Simulation summary

compound, case, functional, lattice parameter along the a axis [Å], average nearest-neighbor distance at the 12-coordinate dopant site [Å], relative change in volume per atom [%]
L12 Fe3Ge, "Li incorporated on the Fe sublattice, site fraction 1/24", DFT (PBEsol), 3.581, 2.535, -0.225